We ran r²SCAN on Cs₁₁NaMg₂Ge₁₆(0 0 1) surface (P2₁, No. 4) and found that its surface energy is 0.19 J/m².

We ran r²SCAN on the (31-4) surface of La4Mg7Ge6 (C2/m) and found that its surface energy is 0.87 J/m².

We ran r²SCAN on GaAl₃N₄(0 1 0) surface (Pm, No. 6) and found that its surface energy is 2.37 J/m².

We ran r²SCAN on Li₆MgTe₄(0001) surface (P6₃mc, No. 186) (remark: perhaps lowered by a distortion) and found that its surface energy is 0.27 J/m².

When Rh₅Ge₃(0001) surface (P6₃/mcm, No. 193) is calculated with r²SCAN, the surface energy is 1.22 J/m².

When CuGa₁₅As₁₅I(1 0 0) surface (Cm, No. 8) is calculated with r²SCAN (remark: may be polar), the surface energy is 0.63 J/m².

When Eu₂Pd₃Ag₁₄(02-21) surface (R-3m, No. 166) is calculated with r²SCAN, the surface energy is 1.02 J/m².

When TlMg₃Zn₈Te₁₂(0 1 0) surface (P1, No. 1) is calculated with r²SCAN (remark: may be polar), the surface energy is 0.36 J/m².

When the (0001) surface of HgScHf2N2 (P63/mmc) is calculated with r²SCAN, the surface energy is 1.88 J/m².

When the (001) surface of Sr2Dy2Cu4Mg2S9 (C2/m) is calculated with r²SCAN, the surface energy is 0.48 J/m².

We ran r²SCAN on Ti₂CO(1 0 0) surface (I4₁/amd, No. 141) and found that its surface energy is 1.53 J/m².

We ran r²SCAN on ThOs₂P₂(1 1 3) surface (P4/nmm, No. 129) and found that its surface energy is 1.75 J/m².

When CaNiSi₂(1 1 1) surface (Cmcm, No. 63) (no spin) is calculated with r²SCAN, the surface energy is 1.27 J/m².

We ran r²SCAN on BaPtSi₃(1 1 2) surface (I4mm, No. 107) and found that its surface energy is 0.85 J/m².

When Cs₃Ga₇Si₆Sb₄(1 1 0) surface (F-43m, No. 216) is calculated with r2SCAN+rVV10, the surface energy is 0.75 J/m².

When Ba₃SnS(1 2 1) surface (Pnma, No. 62) is calculated with r2SCAN+rVV10, the surface energy is 0.54 J/m².

We ran r²SCAN on MgBeS₂(1 0 0) surface (Pna2₁, No. 33) and found that its surface energy is 0.58 J/m².

When NaLiO(11-22) surface (P6₃/mmc, No. 194) is calculated with r²SCAN, the surface energy is 0.74 J/m².

We ran r²SCAN on Aurivillius-phase strontium bismuth tantalate(5 1 1) surface (Cmc2₁, No. 36) and found that its surface energy is 1.13 J/m².

We ran r2SCAN+rVV10 on the (001) surface of La2PtSb2 (I-42d) and found that its surface energy is 0.89 J/m².

When Zr₆AlGe(1 0 0) surface (Fm-3m, No. 225) is calculated with r²SCAN, the surface energy is 1.68 J/m².

We ran r2SCAN+rVV10 on LiAl₅S₈(1 0 0) surface (F-43m, No. 216) (remark: may be polar) and found that its surface energy is 0.65 J/m².

We ran r²SCAN on LiTa₃Os₄(1 0 0) surface (P4/mmm, No. 123) and found that its surface energy is 3.09 J/m².

We ran r²SCAN on KBa₇V₄O₁₆TeI(1 1 2) surface (Cm, No. 8) (remark: perhaps lowered by a distortion) and found that its surface energy is 0.52 J/m².

We ran r²SCAN on the (001) surface of Zr30Ag5In12Ga (I422) and found that its surface energy is 1.46 J/m².

We ran r²SCAN on monoclinic silver(II) oxide(1 1 0) surface and found that its surface energy is 0.98 J/m².

We ran r2SCAN+U on rhodium vanadate(3 1 0) surface (I4₁md, No. 109) (remark: may be polar) and found that its surface energy is 1.08 J/m².

We ran r²SCAN on the (100) surface of RhHfF7 (P21/c) and found that its surface energy is 0.69 J/m².

When the (0001) surface of ZnTa3Te6 (P6322) is calculated with r²SCAN, the surface energy is 0.21 J/m².

When the (001) surface of Hf2GeAs3 (P-4m2) is calculated with r²SCAN, the surface energy is 0.89 J/m².

When TlRh₂O₄(1 0 0) surface (Fd-3m, No. 227) is calculated with r²SCAN, the surface energy is 0.92 J/m².

We ran r²SCAN on BaCuGe(1 0 1) surface (Pnma, No. 62) and found that its surface energy is 0.53 J/m².